{"compound": "step CH3CH2I* → CH2CH2I* + H* on TMM-precovered Ru(0001) (2.9 TMM/nm²)", "system": "1.02 nm² cell, tmm: trimethylenemethane", "method": "harmonic transition-state theory on RPBE//rev-vdW-DF2", "remark": "an adsorbed state may be short-lived; further bonds break past the saddle", "log10 kb (s⁻¹ per site, unit coverages) at 300 °C": 8.2}